[r2SCAN meta-GGA] Dy2Zn17 (P63/mmc): N(E_F) = 0.23 per eV per atom
[r2SCAN meta-GGA] Y3IrAu2In3 (P-62m): heat of formation = -0.86 eV atom⁻¹
[r2SCAN meta-GGA] Sc3IrSi3 (Pnma), 193Ir Mössbauer spectrum: Ir isomer shift δ (vs. Ir metal) = 0.30 mm/s
[r2SCAN meta-GGA] YWB3 (P21/m): optical absorption per unit volume of a small spherical particle in water between 400 and 700 nm = 15 μm²/μm³, optical absorption per unit volume of a small spherical particle in water between 700 and 1350 nm = 5.7 μm²/μm³